Hf0.25Zr0.75O2 with the monoclinic P21/c structure, Ca acceptors on 3.12% of the cation sublattice, O-site vacancies (1.56%) providing charge compensation (cell and ions relaxed to zero stress, single Zr24Hf7CaO63 SQS cell) was studied in DFT-r2SCAN (remark: not checked against measurements), where its ε∞ (mean) equals 4.72.